First-principles data

## bare Cu(100), ordered monolayer of the amine C6H7N (R-NH2 → RNH2*, R = phenyl), 5.26 molecules per nm², 2 per cell
rev-vdW-DF2 results
remark: not every molecule is bonded to the surface
average number of molecule–surface bonds: 0.5 per molecule
molecule–substrate bond length d(N–Cu): 2.22 Å

## pristine Al(111), ordered monolayer of the phosphonic acid C7H9O3P (R-PO(OH)2 → RPO3H* + ½ H2, R = benzyl), areal density 4.84 nm⁻², 2-molecule supercell
rev-vdW-DF2 results
average number of molecule–surface bonds: 2 per molecule
mean d(O_mol–Al_surf): 1.96 Å

## bare (001)-oriented monoclinic WO₃ surface, ordered monolayer of the phosphonic acid C6H2F5O3P (R-PO(OH)2 → RPO3H* + H*, R = pentafluorophenyl, H* on a surface anion), areal density 3.69 nm⁻², 2-molecule supercell
rev-vdW-DF2 results
remark: protons moved, so the layer isn't quite the equation's product
average number of molecule–surface bonds: 1 per molecule
mean d(O_mol–W_surf): 2.23 Å

## bare rutile SnO2(110), ordered monolayer of the sulfonic acid C6H6O3S (R-SO3H → RSO3* + H*, R = phenyl, H* on a surface anion), 2.33 molecules per nm², 1 per cell
rev-vdW-DF2 results
remark: sensitive to the slab's thickness
average number of molecule–surface bonds: 2 per molecule
mean d(O_mol–Sn_surf): 2.19 Å

## unmodified MgO (100) surface, ordered monolayer of the thiol C6H6S (R-SH → RS* + H*, R = phenyl, H* on a surface anion), areal density 4.55 nm⁻², 2-molecule supercell
rev-vdW-DF2 results
remark: protons moved, so the layer isn't quite the equation's product
average number of molecule–surface bonds: 1 per molecule
mean d(S_mol–Mg_surf): 2.72 Å

## bare tetragonal SrTiO3(001), SrO-ended, ordered monolayer of C6H6O (R-OH → RO* + H*, R = phenyl, H* on a surface anion), 2.2 molecules per nm², 2 per cell
rev-vdW-DF2 results
average number of molecule–surface bonds: 4.5 per molecule
mean d(O_mol–Sr_surf): 2.66 Å
mean d(C_mol–Sr_surf): 3.13 Å

## pristine Co(0001), ordered monolayer of the thiol C12H10S (R-SH → RS* + ½ H2, R = biphenyl-4-yl), areal density 3.81 nm⁻², 2-molecule supercell
rev-vdW-DF2 results
average number of molecule–surface bonds: 3 per molecule
mean d(S_mol–Co_surf): 2.29 Å

## unmodified ZrN (100) surface, ordered monolayer of the thiol C6H6S (R-SH → RS* + ½ H2, R = phenyl), areal density 4.77 nm⁻², 2-molecule supercell
rev-vdW-DF2 results
average number of molecule–surface bonds: 2 per molecule
mean d(S_mol–Zr_surf): 2.76 Å

## pristine Re(0001), ordered monolayer of the phosphonic acid C6H7O3P (R-PO(OH)2 → RPO3H* + ½ H2, R = phenyl), areal density 4.36 nm⁻², 2-molecule supercell
rev-vdW-DF2 results
average number of molecule–surface bonds: 3 per molecule
mean d(O_mol–Re_surf): 2.28 Å